With HSE06 ΔSCF on r²SCAN+rVV10 geometries, we obtain for a Ru atom (bonded to 7 C, and to 3 Ge of the surface) of intact adsorbed Ru(EtCp)2 on bare (100)-oriented germanium surface with asymmetric dimers in a primitive (2×2) pattern (adsorbate coverage of 0.78 per nm²) (remark: not checked against measurements; partly dissociated, with a bond stretched by over 18%; less sure for a transition metal in a compound) a core-level Ru 3d5/2 binding-energy shift (relative to Ru bonded to 10 C in gaseous Ru(EtCp)2) of -0.33 eV.